{"formula": "MgP₂Pd₅Y", "sg": "P4/mmm", "xc": "LAK", "DOS within ~0.4 eV of EF [states/eV per atom]": 0.252}
{"formula": "artroeite (AlF₃H₂O₂Pb)", "case": "(010) surface, film 11.6 angstroms in thickness", "xc": "DFT (PBEsol)", "E_vac − E_CBM [eV]": 2.83}